Calculated properties

At the GGA-PBEsol level, an Ir dopant on a Co site in MgTaRuCo (F4̄3m, no. 216) (1-in-8 replacement) shows an electronic DOS in a window of about ±0.4 eV centered on the Fermi energy of 0.298 states/eV per atom.
According to optB88-vdW, Pb substituting for V (14-fold site) in Ta3NbV6Si6 (Amm2) (16.7% Pb) has an electronic DOS in a window of about ±0.4 eV centered on the Fermi energy of 0.731 states/eV per atom.